First-principles data

[Meep, on r2SCAN] W4Ti in C2/m: contrast for dense lines and spaces on the mask = 90.4 %, reticle-induced offset in best focus between two pitches = 11.8 nm
[Meep, on r2SCAN] HfCu2Al5 in I4/mmm: contrast for dense lines and spaces on the mask = 91.6 %, reticle-induced offset in best focus between two pitches = 14.4 nm
[Meep, on r2SCAN] Pd3CoSc4 in P4/mmm: contrast for dense lines and spaces on the mask = 92.6 %, reticle-induced offset in best focus between two pitches = 10.6 nm
[Meep, on r2SCAN] IrBa2O4 in I4/mmm: contrast for dense lines and spaces on the mask = 99.9 %, reticle-induced offset in best focus between two pitches = 10.2 nm
[Meep, on r2SCAN] PbTh2C in P63/mmc: contrast for dense lines and spaces on the mask = 94.2 %, reticle-induced offset in best focus between two pitches = 9.3 nm
[Meep, on r2SCAN] full-Heusler SnMnPd2: contrast for dense lines and spaces on the mask = 96.7 %, reticle-induced offset in best focus between two pitches = 6.4 nm
[Meep, on r2SCAN] Hf3Rh4Si4 in Immm: contrast for dense lines and spaces on the mask = 97.5 %, reticle-induced offset in best focus between two pitches = 5.8 nm
[Meep, on r2SCAN] zinc-blende SnGe: contrast for dense lines and spaces on the mask = 92.1 %, reticle-induced offset in best focus between two pitches = 16.3 nm
[Meep, on r2SCAN] NaIr2Ga2 in P4/nmm: contrast for dense lines and spaces on the mask = 96.0 %, reticle-induced offset in best focus between two pitches = 10.8 nm
[Meep, on r2SCAN+rVV10] Sn3La5 in P63/mcm: contrast for dense lines and spaces on the mask = 92.2 %, reticle-induced offset in best focus between two pitches = 14.6 nm
[Meep, on r2SCAN] AlMnRh2 in Fm-3m: contrast for dense lines and spaces on the mask = 94.9 %, reticle-induced offset in best focus between two pitches = 9.7 nm
[Meep, on r2SCAN] Tl7Gd3 in Cmmm: contrast for dense lines and spaces on the mask = 93.1 %, reticle-induced offset in best focus between two pitches = 15.7 nm
[Meep, on r2SCAN+rVV10] InBa2O in Cmcm: contrast for dense lines and spaces on the mask = 97.2 %, reticle-induced offset in best focus between two pitches = 11.0 nm
[Meep, on r2SCAN+rVV10] Hf2AsTe2 in R-3m: contrast for dense lines and spaces on the mask = 96.3 %, reticle-induced offset in best focus between two pitches = 5.9 nm
[Meep, on r2SCAN] Sc3IrAl3Si2 in P-62m: contrast for dense lines and spaces on the mask = 92.9 %, reticle-induced offset in best focus between two pitches = 7.7 nm
[Meep, on r2SCAN] IrZrPr in Pnma: contrast for dense lines and spaces on the mask = 92.0 %, reticle-induced offset in best focus between two pitches = 12.5 nm